Computed values

[harmonic transition-state theory on optB88-vdW//rev-vdW-DF2] the reaction cyclo[C(CH2CH3)(SiH)CHCHCHCH]* → (EtCp)* + SiH* on Ni/Si-terminated NiSi(111) (remark: the same calculation in rev-vdW-DF2 missed its lab check on barriers; the surface itself rearranges): base-10 logarithm of the forward reaction rate constant in s⁻¹ at 200 °C = 7.4, base-10 logarithm of the forward reaction rate constant in s⁻¹ at 300 °C = 8.5, base-10 logarithm of the forward reaction rate constant in s⁻¹ at 400 °C = 9.2
[ωB97X-D3(BJ)] gaseous SiF3(StBu)⁻, doublet, in loosely held pieces, anion of: (tert-butanethiolato)trifluorosilane: ZPE correction = 3.506 eV
[r²SCAN+rVV10] Pca2₁ Hf0.5Zr0.5O2 with 12.5% Sc on cation sites, compensated by vacancies on 3.12% of O sites, (001) film, ε_xx = ε_yy = -2%, single SQS cell (Hf14Zr14Sc4O62) (remark: the polar phase is strongly distorted): O effective coordination number = 3.5, average bond distance of O to its bonded neighbors = 2.121 Å
[DD-r²SCAN] zinc-blende SiGe (F-43m), Hg on Si's site, an ordered alloy, net spin 1 μB at charge -1 and 0 μB at charge -2: mass-weighted structural difference ΔQ = (Σ m_i ΔR_i²)^½ between charge states -1 and -2 = 1.98 amu^½ Å, max. atomic displacement, -1/-2 = 0.08 Å
[r2SCAN meta-GGA] interstitial H in non-crystalline In-Ga oxide of metal ratio In:Ga = 3:1, -1 charge state, H–In bond lengths 1.73 Å and 2.01 Å, shortest H···O distance 2.28 Å (remark: a learned potential made the glass; this method's wavenumbers just missed their lab check): highest-frequency H vibrational mode (harmonic) = 1849 cm^-1, net Bader charge of H = -0.38 e
[r²SCAN+rVV10] wurtzite AlN with 50% Er on the cation sublattice, relaxed lattice parameters and positions (zero stress), one Al24Er24N48 SQS, no configurational averaging: Al effective coordination number = 3.9, average bond distance of Al to its bonded neighbors = 1.922 Å, Er effective coordination number = 4.1, average bond distance of Er to its bonded neighbors = 2.236 Å, N effective coordination number = 3.4, average bond distance of N to its bonded neighbors = 2.018 Å
[PBEsol (partly with r²SCAN force constants) + T-matrix and Boltzmann transport] zinc blende silicon carbide, copper atom occupying a silicon lattice site (Cu_Si), 1×10^20 uncharged defects per cm³, each with 3 unpaired electrons (remark: the same calculation in r2SCAN missed its lab check; leaves out scattering by the defect's spin or reorientation; may not be converged in the phonon mesh; from a small supercell, whose images affect the defect strongly): lattice thermal conductivity κ_L at 200 K = 326 W/(m K), lattice thermal conductivity κ_L at 400 K = 168 W/(m K), lattice thermal conductivity κ_L at 600 K = 118 W/(m K)
[transition-state theory on r²SCAN+rVV10 (no better than guessing on published processes)] bare W(110) versus amorphous Si3N4 with 4.3 NH2 and 4.3 NH per nm², initial uptake of HfI4 after the inhibitor (dimethylamino)trimethylsilane (100 Pa; a layer with a one-molecule gap in each cell wherever it stays), under 10 Pa of precursor (remark: this method missed its lab check on sticking probabilities; first steps on ideal surfaces, not a film's selectivity; one patch of a glass that a learned potential made; the slab has a lower form; this approach missed its lab check on selectivity; uptake on Si3N4 may be too high; uptake on W(110) may be too high): orders of magnitude by which uptake on W(110) is faster than on Si3N4 at 150 °C = 0.0, orders of magnitude by which uptake on W(110) is faster than on Si3N4 at 250 °C = 0.0, orders of magnitude by which uptake on W(110) is faster than on Si3N4 at 350 °C = 0.0
[transition-state theory on optB88-vdW//r²SCAN+rVV10] bare TiN(100), reaction TiCl4 → TiCl3* + Cl* at a full inhibitor layer of butanethiol (bound by BuSH → C4H9S* + ½ H2; 5.6 per nm²), 1.78 nm² cell, gas at 10 Pa (remark: not checked against measurements; from a constrained structure, not a true saddle; other bonds change too; the inhibitors move aside, over an unknown barrier; the product can fall back, so it assumes a further step that takes 1 s; the reference layer relaxed to a lower form; the top may be a constrained point on the way into the layer; with estimated vibrations): log10 of the site-normalized net reaction rate in s⁻¹ at 150 °C, with competing channels neglected = -28.1, log10 of the site-normalized net reaction rate in s⁻¹ at 250 °C, with competing channels neglected = -23.2, log10 of the site-normalized net reaction rate in s⁻¹ at 350 °C, with competing channels neglected = -21.4
[r2SCAN meta-GGA] non-crystalline In–Ga–Zn oxide with [In]:[Ga]:[Zn] = 2:1:1, O atom (of a hydroxyl; neighbours Zn at 1.97 Å (which has 4 O), In at 2.23 Å (6 O), In at 2.30 Å (5 O); H at 0.987 Å; 0.99 Å from the defect) at interstitial H (charge -1; as a hydroxyl; nearest metals Zn at 2.5 Å, Ga at 2.8 Å, In at 2.8 Å, In at 3.0 Å and In at 3.0 Å) (remark: such values missed their lab check; a learned potential made the glass; it may ionize in a larger cell; metals trap two of the electrons, and in HSE06 such forms are almost never as stable as charge +1): ¹⁷O C_Q = -5.55 MHz, η (EFG) = 0.08
[DD-r²SCAN + one-dimensional multiphonon theory with HSE06 coupling] β-Ga2O3 (C2/m), vacancy of O, on the O site with 3 Ga neighbours at a mean 1.87 Å, net spin 1 μB at charge +1 and 0 μB at charge 0, in a metastable form at charge +1 (remark: one charge is never the lowest (negative U); the host also self-traps holes; such values missed their lab check badly, and real capture can be far faster): direct MPE hole capture cross section at 300 K (initial charge 0) = 3.2e-20 cm²
[optB88-vdW//rev-vdW-DF2] the reaction Si2H6* → 2 SiH3* on Ir(111) precovered with 7.8 Si per nm², 1.03 nm² cell (remark: not checked against measurements): surface reaction energy ΔE, each adsorbate in its own cell = -1.22 eV
[ωB97M-V//ωB97X-D3(BJ)] gaseous RuH(CO)2, name: dicarbonylhydridoruthenium: Ru-centred 4d character of the orbital holding the additional electron in the structurally relaxed anion = 76 %, Ru-centred 5s character of the orbital holding the additional electron in the structurally relaxed anion = 21 %, rms radius of the added electron's orbital at the anion equilibrium geometry = 1.4 Å
[r2SCAN meta-GGA] non-crystalline In–Ga–Zn oxide with [In]:[Ga]:[Zn] = 1:3:2, Ga atom (bonded to 4 O at 1.81 to 1.94 Å), defect-free quenched configuration #4 (remark: such values missed their lab check; a learned potential made the glass): gallium-71 quadrupolar coupling C_Q = 26.8 MHz, η (EFG) = 0.45
[HSE06 hybrid DFT] wurtzite Al0.83Sc0.17N with 4.17% Lu on the cation sublattice, relaxed lattice parameters and positions (zero stress), one Al38Sc8Lu2N48 SQS, no configurational averaging (remark: this method missed its lab check): computed energy band gap (counting any defect levels) = 5.1 eV
[GGA-PBEsol] AlN(10-10) with 1 ML NH2 atop surface Al and 1 ML H atop surface N (one per site), band of the Al-N stretch of NH2 bonded to Al (mixed with the motion of the slab's own bonds; the lower in wavenumber of 2 such; 2 modes per cell) at the reacting site before the step N-H* + MoO2Cl2 → N-MoO2Cl* + HCl, computational cell 0.9 nm² in area (remark: not checked against measurements): I_IR per cell (E ⊥ surface) = 0.7 km/mol
[r²SCAN+rVV10//rev-vdW-DF2] reaction Ti(CH3CH(CH3)O)4(g) + 2 SiH2Cl2(g) → TiSi2(s) + 4 CH3C(CH3)O(g) + 2 H2(g) + 4 HCl(g) (remark: this method missed its lab check, putting depositions too far uphill): ΔE_rxn (electronic) = 9.14 eV, Gibbs reaction energy at 200 °C, all gases at 1 bar each = 3.53 eV, Gibbs reaction energy at 300 °C, all gases at 1 bar each = 2.52 eV, Gibbs reaction energy at 400 °C, all gases at 1 bar each = 1.51 eV
[r2SCAN meta-GGA] a-GaZnO (Ga:Zn = 1:1), O atom (bonded to 2 Ga and 1 Zn; 3.60 Å from the defect) at interstitial H (charge +1; as a hydroxyl; nearest metals Ga at 2.4 Å, Ga at 2.4 Å, Ga at 2.9 Å, Ga at 3.1 Å and Ga at 3.7 Å) (remark: such values missed their lab check; a learned potential made the glass): ¹⁷O C_Q = 6.60 MHz, η (EFG) = 0.40
[ωB97X-D3(BJ)] gaseous TaOBr⁻, doublet, anion of: bromooxotantalum: ZPE correction = 0.079 eV
[r²SCAN+rVV10] Si dangling bond (backed by two O and one Ge) near the interface of SiO2 on Ge(001), 1.1 Å into the amorphous SiO2 from interface 2, total charge 0, reaction: Si• + HF → Si-F + H (remark: one path at one site in one model; the released atom ends up bonded, not free; not checked against measurements): ΔE_IS vs. DB⁰ + HF(g) = -0.52 eV, saddle-point energy relative to the neutral dangling bond and HF at infinite separation = -0.40 eV, ΔE_rxn (separated reactants → separated products) = -0.63 eV
[DD-RSH-CAM] hafnon (hafnium silicate), antimony atom occupying a silicon lattice site (Sb_Si) (remark: this charge state isn't settled): closest antimony–oxygen distance, charge state -3 = 2.00 Å, Sb dopant offset from the lattice site at q = -3 = 0.88 Å
[r2SCAN meta-GGA] Ni-substituted m-phase ZrO2 (P21/c) with a Ni cation fraction of 9.38% and a compensating O-vacancy fraction of 4.69%, relaxed lattice parameters and positions (zero stress), one Zr29Ni3O61 SQS, no configurational averaging: mean static dielectric constant at fixed strain = 18.9, lowest eigenvalue of the clamped static dielectric tensor = 16.6, intermediate principal value of the clamped static dielectric tensor = 19.2, highest principal component of the static clamped-strain permittivity = 20.9
[PBEsol ΔSCF on r²SCAN+rVV10 geometries] hydroxylated anatase TiO2(001), with 4.7 terminal OH per nm², C atom (in C6H6N; bonded to N and 2 C) of the adsorbed product of the step OH* + aniline → NHPh* + H2O, coverage 0.78 per nm² (remark: the real surface's full reconstruction is left out; the product may have lower forms): C 1s BE (vs. E_vac of the adsorbate-free surface, one-point calibration to experiment) = 290.73 eV
[GGA-PBEsol] S substituting for Mo at the metastable form of the coincidence interface of tetragonal MoSi2(110) with O-terminated α-quartz SiO2(0001), areal solute density 1/1.59 nm⁻², commensurate 9:7 surface cells, θ = 19°, ε(SiO2) = 4.4%, 4% (remark: the same calculation in r2SCAN missed its lab check; an idealized interface, with no sites tried inside the SiO2; the partner has distorted; the clean interface may be only metastable; the conductor would break within itself first; the fracture surfaces are metastable; the bare oxygen-rich face may have a lower form): Rice-Wang change in cleavage work per impurity atom (negative when embrittling), impurity left on the MoSi2 side of the cleaved interface = -0.16 eV
[HSE06 on r²SCAN+rVV10 geometries] tetragonal HfO2 in P42/nmc with Sn at 3.12% of the cation sites and uncompensated O vacancies at 3.12% of the O sites, relaxed lattice parameters and positions (zero stress), one Hf31SnO62 SQS, no configurational averaging (remark: the same calculation in r2SCAN+rVV10 missed its lab check): energy relative to the polar orthorhombic Pca2_1 phase = 42.4 meV per formula unit
[RPBE//rev-vdW-DF2] AlHCl2(ads) → AlHCl(ads) + Cl(ads) on Al-terminated Al3Ti(110) (remark: this method puts whole depositions too far uphill): surface reaction energy ΔE, each adsorbate in its own cell = 0.21 eV
[transition-state theory on r²SCAN+rVV10] Mo (110), bare, reaction MoO2Cl2 → MoO2Cl2* (between the inhibitors) at a full inhibitor layer of pivalic acid (bound by tBuCOOH → C5H9O* + O* + ½ H2; 2.6 per nm²), cell footprint 1.54 nm², gas pressure set to 10 Pa (remark: not checked against measurements; from a constrained structure, not a true saddle; the inhibitors move aside, over an unknown barrier; the top may be a constrained point on the way into the layer; with estimated vibrations): log10 of the site-normalized net reaction rate in s⁻¹ at 250 °C, with competing channels neglected = -0.2, log10 of the site-normalized net reaction rate in s⁻¹ at 400 °C, with competing channels neglected = -0.2, log10 of the site-normalized net reaction rate in s⁻¹ at 550 °C, with competing channels neglected = -0.2
[rev-vdW-DF2//r²SCAN+rVV10] bare Ru(0001), reaction Ru(PhEt)(Et-chd) → Ru(PhEt)* + Et-chd* (Ru(PhEt)(Et-chd) = (1-ethyl-1,4-cyclohexadiene)(ethylbenzene)ruthenium) at a full inhibitor layer of trimethoxy(propyl)silane (bound by Si(nPr)(OMe)3 → SiC6H15O3* + ½ H2; 1.9 per nm²), 1.57 nm² cell (remark: not checked against measurements; a spectator ligand has slipped on or left its metal; the inhibitors move aside, over an unknown barrier): ΔE_rxn (separated reactants → adsorbed products) = 0.46 eV
[harmonic transition-state theory on rev-vdW-DF2] elementary step CF3C(O)CC(O)CF(O)O* + * → CF3C(O)CCO* + OCFO* on Cu(111) (remark: this method missed its lab check on barriers): base-10 logarithm of the forward reaction rate constant in s⁻¹ at 200 °C = 8.4, base-10 logarithm of the forward reaction rate constant in s⁻¹ at 300 °C = 9.3, base-10 logarithm of the forward reaction rate constant in s⁻¹ at 400 °C = 9.9, 300 °C reverse rate constant per site at unit coverages, log10(k/s⁻¹) = -4.3
[one-shot HSE06 on r²SCAN+rVV10 orbitals and geometries] substrate-free ZrO2 film 8 cation layers thick, cut parallel to the (-101) plane of the monoclinic P21/c crystal, ε_∥ = +3% (biaxial), no surface passivation (remark: not checked against measurements): surface energy per unit area (mean of both faces, relative to the equally strained crystal) = 1.2 J/m², energy difference ΔE relative to the undeformed monoclinic (P21/c) bulk crystal = 437.4 meV per cation, bulk energy difference ΔE (equally strained parent crystal minus unstrained monoclinic P21/c) = 85.9 meV per cation
[HSE06 on r²SCAN geometries] amorphous Ga-Zn oxide (Ga:Zn = 1:2), O atom (bonded to 2 Ga and 1 Zn; 2.01 Å from the defect) at interstitial H (charge +1; as a hydroxyl; nearest metals Zn at 2.3 Å, Ga at 2.4 Å, Ga at 2.8 Å, Zn at 3.0 Å and Zn at 3.1 Å) (remark: such values missed their lab check; a learned potential made the glass; includes a lasting rearrangement of the glass): ¹⁷O C_Q = 3.97 MHz
[optB88-vdW//r²SCAN+rVV10] Pt (111), bare, reaction Si(nPr)(OMe)3 → C6H15O3Si* + H* (by C-H scission; Si(nPr)(OMe)3 = trimethoxy(propyl)silane), 1.07 nm² of surface per supercell (remark: not checked against measurements; its electronic state is in doubt): adsorbed-product state energy with respect to the isolated reactants (with annealing of the surface) = -1.18 eV